Computed values

r²SCAN run on (111) nickel monoaluminide surface [#221], 16.5 Å slab cleaved between layers 0.83 Å apart to expose Ni and Al on opposite faces, positions optimized in the 1×1 cell, nickel lying 2.43 Å below the highest atom of the aluminum face finished: out-of-plane displacement Δz from the bulk site (positive outward) = 0.00 Å, displacement parallel to the surface from the ideal bulk site = 0.00 Å, Bader charge = -1.71 e, minimum Ni-Al distance = 2.427 Å
PBEsol run on ruthenium aluminide [#221], ledge along [011] on the (100) surface terminated by the Al layer, unreconstructed, one layer high, from the vicinal (3 -1 1) surface with terraces 6.3 Å wide, lowest-energy edge termination in PBEsol at midway chemical potentials, whose least coordinated atom is Al with 6 neighbours, stoichiometric, mean over the Ru atoms with 13 neighbours within 3.09 Å finished: outward displacement from the bulk position normal to the vicinal surface = 0.04 Å, average relative bond-length change Δd/d_bulk = -0.2 %, centroid of the occupied d-projected DOS with respect to E_F = -2.21 eV
PBEsol run on Ru [P63/mmc], open step along [1-100] on the (0001) surface, unreconstructed, one layer high, from the vicinal (1 1 -2 11) surface with terraces 7.4 Å wide, mean of two alternating steps, mean over the Ru atoms with 11 neighbours within 3.15 Å finished: outward displacement from the bulk position normal to the vicinal surface = 0.04 Å, average relative bond-length change Δd/d_bulk = -0.4 %, centroid of the occupied d-projected DOS with respect to E_F = -3.18 eV
r²SCAN run on (111) copper surface [#225], 16.5 Å thick slab, relaxed (1×1) surface, cleaved between atomic layers 2.06 Å apart, Cu atom 2.04 Å below the topmost atom finished: out-of-plane displacement Δz from the bulk site (positive outward) = -0.02 Å, displacement parallel to the surface from the ideal bulk site = 0.00 Å, Bader charge = 0.02 e, nearest-neighbor Cu-Cu distance = 2.515 Å
PBEsol run on nickel disilicide, B-steps, running along a close-packed direction with triangular microfacets, on the (111) surface, fluorite structure, unreconstructed, terrace ending in a whole Si-Ni-Si layer, one layer high, from the vicinal (221) surface with terraces 11.0 Å wide, lowest-energy edge termination in PBEsol at midway chemical potentials, whose least coordinated atom is Ni with 6 neighbours, stoichiometric, mean over the Ni atoms with 7 neighbours within 2.80 Å finished: outward displacement from the bulk position normal to the vicinal surface = -0.01 Å, average relative bond-length change Δd/d_bulk = -0.3 %, centroid of the occupied d-projected DOS with respect to E_F = -3.26 eV
PBEsol run on CoSi2, B step (close-packed, with a triangular microfacet) on the (111) surface, fluorite structure, unreconstructed, terrace ending in a whole Si-Co-Si layer, one layer high, from the vicinal (331) surface with terraces 7.6 Å wide, third lowest-energy edge termination in PBEsol at midway chemical potentials, whose least coordinated atom is Co with 4 neighbours, with 1 fewer Si atom per period than the crystal and its terraces would have, for the Si atom with 7 neighbours within 2.76 Å finished: outward displacement from the bulk position normal to the vicinal surface = -0.05 Å, average relative bond-length change Δd/d_bulk = 0.6 %
PBEsol run on Mo [Im-3m], step along [01-1] (that of faces tilted towards (111)) on the (211) surface, unreconstructed, one layer high, from the vicinal (533) surface with terraces 14.4 Å wide, for the Mo atom with 13 neighbours within 3.25 Å finished: outward displacement from the bulk position normal to the vicinal surface = 0.10 Å, average relative bond-length change Δd/d_bulk = -0.8 %, centroid of the occupied d-projected DOS with respect to E_F = -2.66 eV